Simulation summary

amorphous SiO$_{2}$ surface with an OH density of 4.1 nm⁻², WF6 adsorbed on a full inhibitor layer of acetic acid (bound by AcOH + OH* → C2H3O2* + H2O; 3.4 per nm²), 1.45 nm² periodic slab, gas held at 10 Pa | transition-state theory on rev-vdW-DF2//r²SCAN+rVV10 (remark: not checked against measurements; one patch of a glass that a learned potential made; the slab has a lower form; with estimated vibrations) | base-10 logarithm of the equilibrium fractional coverage of the intact adsorbate at 400 °C, without reactions -10.1